Calculated properties

Crystal & Symmetry & System & Method & E$_{strain}$ [meV atom⁻¹] & Stress along the uniaxial loading direction (positive for tension) [GPa] \\
\hline
Al$_{4}$PAs$_{3}$ & Pmm2 & -1.5% axial strain in the [001] direction & DFT (LDA) & 1.164 & -1.107 \\